Simulation summary

Task: estimate the r2SCAN+D3(BJ) result for monoclinic Hf2VSnS8 (P2/m).
Answer: unit cell dimension a 8.434 Å, b 3.593 Å, lattice parameter c 8.577 Å, volumetric mass density 5.009 g/cm^3, average distance from each atom to its closest neighbor 2.462 Å and β (conventional cell) 92.89 °

Q: What does HSE give for a W dopant on a Te site (WTe) in rhombohedral TeO3 (R-3c) (site fraction 1/8)?
A: The unit cell dimension a is 4.982 Å, the lattice parameter c is 13.00 Å, the average distance from the dopant site to its 6 nearest neighbors is 1.889 Å and the change in average atomic volume is 1.405 %.

Task: estimate the r²SCAN result for a Co dopant on a Cr site (CoCr) (13-fold site) in tetragonal Cr5Rh (P4/mmm) (site fraction 1/20) (remark: doubtful).
Answer: unit cell dimension a 2.966 Å, lattice parameter c 8.970 Å, average distance from the dopant site to its 13 nearest neighbors 2.723 Å and change in average atomic volume -0.571 %

Q: What does r²SCAN give for an Au dopant on a Pd site (AuPd) (site 1 of 2) in D024 TiPd3 (P63/mmc) (site fraction 1/36)?
A: The unit cell dimension a is 5.511 Å, the lattice parameter c is 9.017 Å, the average distance from the dopant site to its 12 nearest neighbors is 2.784 Å and the change in average atomic volume is 0.404 %.

Q: What does r²SCAN give for a Zn dopant on a Co site (ZnCo) in tetragonal BaCo2Ge2 (I4/mmm) (25% Zn-doped)?
A: The unit cell dimension a is 4.155 Å, the lattice parameter c is 11.95 Å, the average distance from the dopant site to its 4 nearest neighbors is 2.494 Å and the change in average atomic volume is 5.351 %.

Task: estimate the r²SCAN result for a Co dopant on a Ni site (CoNi) (site 1 of 2) in rhombohedral CsNiF3 (R3m) (site fraction 1/6).
Answer: unit cell dimension a 6.138 Å, lattice parameter c 22.26 Å, average distance from the dopant site to its 6 nearest neighbors 2.040 Å and change in average atomic volume 0.279 %

Q: What does r²SCAN give for Rh5Ni (P4/mmm)?
A: The unit cell dimension a is 2.681 Å, the lattice parameter c is 11.03 Å, the volumetric mass density is 12.01 g/cm^3, the average distance from each atom to its closest neighbor is 2.618 Å and the shortest interatomic contact is 2.555 Å.

Task: estimate the r²SCAN result for monoclinic Ti11MoSe16 (Pm).
Answer: unit cell dimension a 9.760 Å, b 7.167 Å and lattice parameter c 9.866 Å

Task: estimate the r²SCAN result for monoclinic IrCo2Cu2Al5 (C2/m).
Answer: unit cell dimension a 11.96 Å, b 3.981 Å and lattice parameter c 6.643 Å

Q: What does r²SCAN give for a W dopant on a Co site (WCo) in L21 TaCo2Al (site fraction 1/16)?
A: The unit cell dimension a is 5.953 Å, the average distance from the dopant site to its 8 nearest neighbors is 2.622 Å and the change in average atomic volume is 1.642 %.

Q: What does r2SCAN+D3(BJ) give for monoclinic HfPtSe3Te (C2/m)?
A: The unit cell dimension a is 25.94 Å, the b is 3.759 Å, the lattice parameter c is 6.258 Å, the volumetric mass density is 8.208 g/cm^3, the average distance from each atom to its closest neighbor is 2.571 Å and the β (conventional cell) is 101.8 °.

Q: What does r²SCAN give for a Pb dopant on a Ge site (PbGe) (site 1 of 3) in tetragonal Rh5Ge7 (I4mm) (site fraction 1/21)?
A: The unit cell dimension a is 7.996 Å, the lattice parameter c is 6.174 Å, the average distance from the dopant site to its 5 nearest neighbors is 2.695 Å and the change in average atomic volume is 1.521 %.

Q: What does r²SCAN give for monoclinic Au5Ag5Sn2 (C2/m)?
A: The unit cell dimension a is 12.93 Å, the b is 4.141 Å and the lattice parameter c is 9.321 Å.

Q: What does r²SCAN give for a Pb dopant on a Pt site (PbPt) in hexagonal Pt2Si3 (P63/mmc) (25% Pb-doped)?
A: The unit cell dimension a is 3.871 Å, the lattice parameter c is 14.18 Å, the average distance from the dopant site to its 8 nearest neighbors is 3.260 Å and the change in average atomic volume is 15.71 %.

Q: What does r²SCAN give for a Cu dopant on an Au site (CuAu) in cubic Au12Ge (Im-3) (4.17% Cu-doped)?
A: The unit cell dimension a is 7.719 Å, the average distance from the dopant site to its 11 nearest neighbors is 2.816 Å and the change in average atomic volume is -1.133 %.

Q: What does GGA-PBEsol give for MgScTa (Fmm2)?
A: The unit cell dimension a is 4.107 Å, the b is 4.121 Å, the lattice parameter c is 14.42 Å, the volumetric mass density is 6.811 g/cm^3, the average distance from each atom to its closest neighbor is 2.909 Å and the average nearest-neighbor distance around Mg (CN = 12) is 3.143 Å.

Task: estimate the r²SCAN result for a Cl dopant on a Se site (ClSe) (site 4 of 4) in monoclinic Mg3Pb4S3Se4 (Cm) (site fraction 1/12).
Answer: unit cell dimension a 6.981 Å, b 3.991 Å, lattice parameter c 24.48 Å, average distance from the dopant site to its 6 nearest neighbors 3.024 Å and change in average atomic volume -0.260 %

Q: What does r²SCAN give for trigonal Ta4NbV3C4 (P3m1)?
A: The unit cell dimension a is 3.046 Å and the lattice parameter c is 19.12 Å.

Q: What does GGA-PBEsol give for a freestanding sheet of MnSnSe4?
A: The unit cell dimension a is 3.573 Å, the b is 6.456 Å and the distance between the outermost atomic planes is 3.054 Å.

Q: What does rev-vdW-DF2 give for Hf3VTe8 (R-3m)?
A: The unit cell dimension a is 7.656 Å, the lattice parameter c is 20.85 Å, the volumetric mass density is 7.564 g/cm^3, the average distance from each atom to its closest neighbor is 2.806 Å and the mean interlayer d-spacing is 6.951 Å.

Q: What does r²SCAN give for rhombohedral ordered AlP0.8Sb0.2 (R3m)?
A: The unit cell dimension a is 3.966 Å and the lattice parameter c is 48.78 Å.

Q: What does r²SCAN give for a Bi dopant on a Sb site (BiSb) in tetragonal CsNaSb (I4/mmm) (site fraction 1/10)?
A: The unit cell dimension a is 5.534 Å, the lattice parameter c is 16.62 Å, the average distance from the dopant site to its 5 nearest neighbors is 3.191 Å and the change in average atomic volume is 0.497 %.

Task: estimate the r2SCAN+D3(BJ) result for Bi2Se2ClI (P3m1).
Answer: unit cell dimension a 4.164 Å and lattice parameter c 12.88 Å

Q: What does HSE give for a Ti dopant on a Sb site (TiSb) in rhombohedral KB2SbO6 (R-3) (site fraction 1/4)?
A: The unit cell dimension a is 4.931 Å, the lattice parameter c is 18.11 Å, the average distance from the dopant site to its 6 nearest neighbors is 1.933 Å and the change in average atomic volume is 0.103 %.

Task: estimate the r²SCAN result for a S dopant on a Te site (STe) in rocksalt SnTe (Fm-3m) (12.5% S-doped).
Answer: unit cell dimension a 6.370 Å, average distance from the dopant site to its 6 nearest neighbors 3.113 Å and change in average atomic volume -0.286 %

Task: estimate the r²SCAN result for YIrInGa4 (P4/mmm).
Answer: unit cell dimension a 4.406 Å and lattice parameter c 6.845 Å

Q: What does r²SCAN give for a Li dopant on a Cu site (LiCu) (next to 6 Co and 6 Cu) in rhombohedral Co2AgCu2 (R3m) (site fraction 1/14)?
A: The unit cell dimension a is 2.591 Å, the lattice parameter c is 32.68 Å, the average distance from the dopant site to its 12 nearest neighbors is 2.591 Å and the change in average atomic volume is 0.288 %.

Task: estimate the GGA-PBEsol result for triclinic CrSi4P4 (P1).
Answer: unit cell dimension a 4.931 Å, b 5.614 Å and lattice parameter c 6.157 Å

Task: estimate the r²SCAN result for monoclinic Ca2PdAu (P21/m).
Answer: unit cell dimension a 5.805 Å, b 4.481 Å, lattice parameter c 7.932 Å, volumetric mass density 6.572 g/cm^3, average distance from each atom to its closest neighbor 2.935 Å and β (conventional cell) 110.0 °

Task: estimate the r²SCAN result for a Sr dopant on a La site (SrLa) in rhombohedral La2FeZnO6 (R-3) (site fraction 1/8).
Answer: unit cell dimension a 5.555 Å, lattice parameter c 13.32 Å, average distance from the dopant site to its 9 nearest neighbors 2.711 Å and change in average atomic volume -0.494 %

Task: estimate the r²SCAN result for trigonal SrPt2O6 (P-31m).
Answer: unit cell dimension a 5.271 Å and lattice parameter c 5.299 Å

Task: estimate the r²SCAN result for orthorhombic InAl5P6 (C222).
Answer: unit cell dimension a 5.540 Å, b 16.61 Å and lattice parameter c 5.541 Å